DFT results

Calculations on the reaction Ru(Me-amd)2(CO)2* → Ru(CH3NC(CH3)NCH2)(Me-amd)(CO)2* + H* on Ru(0001) precovered with 5.0 CH3 per nm² (1.59 nm² cell, Me-amd: N,N'-dimethylacetamidinate) with optB88-vdW//rev-vdW-DF2 (remark: the same calculation in rev-vdW-DF2 missed its lab check on clean surfaces' barriers; the clean surface was searched harder than the layer; it binds differently on the clean surface) yield a coverage-induced shift of the transition-state energy from its clean-surface value, both relative to the gas phase of 2.36 eV. Calculations on the CH3CH(CH3)OH* → CH3CH(CH3)O* + H* step on an Ir(111) slab with 2.5 Me-amd per nm² already adsorbed (1.61 nm² cell, Me-amd: N,N'-dimethylacetamidinate) with RPBE//rev-vdW-DF2 (remark: it binds differently on the clean surface; the clean surface's cell may differ in width) yield a coverage-induced shift of the transition-state energy from its clean-surface value, both relative to the gas phase of 0.50 eV. With r2SCAN+rVV10//rev-vdW-DF2, we obtain for the reaction MoHCp(CO)3* → MoH(cyclo[CCHCHCHCH])(CO)3* + H* on Mo(110) precovered with 9.1 CO per nm² (1.75 nm² cell) (remark: the same calculation in rev-vdW-DF2 missed its lab check on clean surfaces' barriers; the barrier may be too high, as the path starts above the reactants' lowest state; a lower path, on which other bonds change too, may exist; it binds differently on the clean surface) a coverage-induced shift of the transition-state energy from its clean-surface value, both relative to the gas phase of 2.57 eV. Calculations on the surface reaction HCOOH(ads) → CHOH(ads) + O(ads) on Rh(211) precovered with 1.7 ethylcyclopentadienyl groups per nm² (1.78 nm² cell) with optB88-vdW//rev-vdW-DF2 (remark: the same calculation in rev-vdW-DF2 missed its lab check on clean surfaces' barriers; the clean surface's cell may differ in width) yield a coverage-induced shift of the transition-state energy from its clean-surface value, both relative to the gas phase of -0.09 eV. Calculations on SiH3CH3* → CH3* + SiH3* on the Ni/Si-terminated NiSi(111) surface with 0.6 iPr-dad nm⁻² preadsorbed (1.54 nm² cell, iPr-dad: 1,4-diisopropyl-1,4-diazabutadiene) with RPBE//rev-vdW-DF2 (remark: a lower path, on which other bonds change too, may exist; the clean surface was searched harder than the layer; the clean surface's cell may differ in width; it binds differently on the clean surface) yield a coverage-induced shift of the transition-state energy from its clean-surface value, both relative to the gas phase of 0.44 eV.